DFT-r2SCAN run on Ta5Si3N (P63/mcm), dilute Mo solute finished: dissolution energy of molybdenum = -0.51 eV, molybdenum solution energy E_sol at saturation = 0.02 eV, relaxation volume of the Mo solute = -2.3 Å³
DFT-r2SCAN run on monoclinic N2 Ti5 (C2/c), dilute Mo solute finished: dissolution energy of molybdenum = 0.66 eV, molybdenum solution energy E_sol at saturation = 0.93 eV, relaxation volume of the Mo solute = -1.6 Å³
DFT-r2SCAN run on TaRu3 (Pm-3m), dilute Mo solute finished: dissolution energy of molybdenum = -0.30 eV, molybdenum solution energy E_sol at saturation = -0.01 eV, relaxation volume of the Mo solute = -2.0 Å³
DFT-r2SCAN run on tetragonal N4 Zn1 Zr8 (I4/m), dilute Mo solute finished: dissolution energy of molybdenum = 0.32 eV, molybdenum solution energy E_sol at saturation = 0.40 eV, relaxation volume of the Mo solute = -2.7 Å³
DFT-r2SCAN run on rhombohedral C1 Ga1 Ti6 (R-3), dilute Mo solute finished: dissolution energy of molybdenum = 0.39 eV, molybdenum solution energy E_sol at saturation = 0.65 eV, relaxation volume of the Mo solute = -2.1 Å³
DFT-r2SCAN run on D03 Ta3W, dilute Mo solute finished: dissolution energy of molybdenum = -0.49 eV, molybdenum solution energy E_sol at saturation = -0.03 eV, relaxation volume of the Mo solute = -2.5 Å³